DFT results

According to HSE, HfVIrAl [F-43m] has a computed minimum direct band gap of 1.89 eV and a computed E_gap with SO coupling of 1.41 eV. At the r²SCAN level, CsBeUN3 [P21/m] shows an electron effective mass of 5.90 m_0. At the r²SCAN level, La2Pt3CuSb4 [P-4m2, #115] shows a Fermi-level DOS including spin-orbit effects of 0.29 per eV per atom. At the r²SCAN level, RbUOsO6 [Imma, #74] shows a net magnetization of 0.00 Bohr magnetons per atom. According to r²SCAN+U, CsTl2NpI8 [P-1, #2] has a heat of formation of -1.03 eV/atom. According to r²SCAN + spin-orbit coupling, HfMoCo4 [F-43m, #216] has a Hf orbital magnetic moment (spin quantization axis along a) of -0.014 μ_B, a Mo orbital magnetic moment (spin quantization axis along a) of -0.028 μ_B and a Co orbital magnetic moment (spin quantization axis along a) of 0.097 μ_B. According to r²SCAN + spin-orbit coupling, K4PbO4 [P-1, #2] has an Eg (r2SCAN+SOC) of 2.25 eV. According to r²SCAN+rVV10 shifted to the HSE06 gap, GdI3·9H2O [Pmmn, #59] has a static index of refraction (electronic only) of 1.64, a high-frequency dielectric constant ε∞ of 2.70, a n(589 nm) of 1.67, a birefringence in the long-wavelength limit of 0.034, a refractive-index anisotropy at 589 nm of 0.036 and a νd of 41. According to r²SCAN, CaSc3 [P-6m2, #187] has a width of the hyperbolic frequency range of 0.00 eV and an absorptive part ε2 of the interband dielectric function averaged from 800 to 2500 nm of 32. According to r²SCAN+rVV10, Ga2SbS4 [I4/m, #87] has an atomic volume of 23.4 Å³ per atom. According to r²SCAN, Ca2(OH)2BrCl [P3m1, #156] has a zz component of the Br electric-field-gradient tensor in its principal axis system of 7.38 ×10²¹ V/m², a ηQ(Br) of 0.00, a magnitude of the Br quadrupole coupling constant of 55.1 MHz, a highest nuclear quadrupole resonance frequency of bromine of 27.6 MHz, a zz component of the Cl electric-field-gradient tensor in its principal axis system of 1.63 ×10²¹ V/m² and a ηQ(Cl) of 0.00. At the r²SCAN level, Mg3NiRu2Sn3 [P-62m, #189] shows a Re(ε) at 633 nm of 1.2 and an optical dielectric constant (imaginary part, 633 nm) of 14. According to r²SCAN, VIr5Al4 [P4/mmm, #123] has an elastic constant C11 of 461 GPa, an elastic constant C12 of 115 GPa, an elastic constant C13 of 187 GPa, an elastic constant C33 of 364 GPa, an elastic constant C44 of 151 GPa and an elastic constant C66 of 138 GPa. At the r²SCAN level, ordered Ba2Ge0.5Si0.5 [R-3m, #166] shows a heat of formation of -0.51 eV/atom. At the HSE level, Cs2ZrCl8 [C2/m, #12] shows a computed minimum direct band gap of 4.14 eV and a computed E_gap with SO coupling of 4.11 eV. At the r²SCAN level, Y4AsS3 [I4/mmm, #139] shows an elastic constant C11 of 227 GPa, an elastic constant C12 of 27.6 GPa, an elastic constant C13 of 27.5 GPa, an elastic constant C33 of 226 GPa, an elastic constant C44 of 35.4 GPa and an elastic constant C66 of 35.7 GPa.